1. SrTiN2, film, in (100) orientation,, about 10 Å thick, with Ge for the outermost Ti: hybrid DFT (HSE06) computed direct band gap 1.852 eV